Computed values

compound & case & functional & remark & result \\
\hline
amorphous InGaZnO4 (cooled at 270 K/ps) & O atom (bonded to 3 In and 1 Ga; 2.65 Å from the defect) at an O vacancy holding one H (charge -1; as H on metal; the missing O was bonded to 1 In, 1 Ga and 1 Zn; nearest metals Zn at 1.6 Å, In at 2.0 Å, Ga at 2.5 Å, Zn at 3.1 Å and Zn at 3.5 Å) & LAK on r2SCAN geometries & such values missed their lab check; a learned potential made the glass; it may ionize in a larger cell; metals trap two of the electrons, and in HSE06 such forms are almost never as stable as charge +1; includes a lasting rearrangement of the glass & NQCC C_Q for ¹⁷O -2.83 MHz \\
amorphous WO$_3$ with 4.1 × 10¹⁴ OH/cm² (model of W native oxide) & reaction Ru(tmm)(CO)3 → C7H5O3Ru* + H* (by C-H scission; Ru(tmm)(CO)3 = tricarbonyl(trimethylenemethane)ruthenium), 1.46 nm² cell, gas at 10 Pa & transition-state theory on r2SCAN+rVV10 & this method missed its lab check on sticking probabilities; one patch of a glass that a learned potential made; the product can fall back, so it assumes a further step that takes 1 s; with estimated vibrations & common logarithm of the net per-site reaction rate in s⁻¹ at 150 °C, competition from other reactions ignored -24.0; common logarithm of the net per-site reaction rate in s⁻¹ at 250 °C, competition from other reactions ignored -22.1; common logarithm of the net per-site reaction rate in s⁻¹ at 350 °C, competition from other reactions ignored -20.8; common logarithm of the net per-site reaction rate in s⁻¹ at 450 °C, competition from other reactions ignored -19.8 \\